Computed values

When the reaction Mo(CO)5* + H2 → Mo(CO)4(H2)* + CO on amorphous MoO3 with 4.1 OH per nm² (a model of molybdenum's native oxide), carrying the product of Mo(CO)6 → Mo(CO)5* + CO (in-plane cell area 1.46 nm², pressure of the gas 10 Pa) is calculated with transition-state theory on optB88-vdW//r²SCAN+rVV10 (remark: not checked against measurements; from a constrained structure, not a true saddle; its electronic state is in doubt; one patch of a glass that a learned potential made; the precursor's own reaction is doubtful; with estimated vibrations), the log10 of the net rate per site in s⁻¹, ignoring competing reactions (150 °C) is -12.2, the log10 of the net rate per site in s⁻¹, ignoring competing reactions (250 °C) is -9.2, the log10 of the net rate per site in s⁻¹, ignoring competing reactions (350 °C) is -7.0 and the log10 of the net rate per site in s⁻¹, ignoring competing reactions (450 °C) is -5.5.

When Cu substituting for Se in free-standing monolayer 2H-WSe2 is calculated with HSE06 (remark: a lower bound, as the guest's own compounds aren't counted; not checked against measurements), the formation energy when neutral (W-rich, with Cu from fcc Cu) is 2.54 eV and the formation energy when neutral (Se-rich, with Cu from fcc Cu) is 3.51 eV.